compound, symmetry, case, method, ⟨d_NN⟩ [angstrom], minimum distance from Nb to its nearest neighbors [angstrom], d_max from Nb to its first coordination shell [angstrom]
ilmenite-type LiNbO3, R-3, +4.5% shear strain between [1-100] and [11-20], DFT-HSE06, 1.919, 1.865, 2.144